CaCd2O3 (space group Cmcm) by perturbation theory (r2SCAN) → high-frequency dielectric constant ε∞ used in the AMSET calculation 4.2
La2OSc2 (space group P-3m1), (01-11)-oriented surface by r2SCAN → γ_surf 0.78 J/m²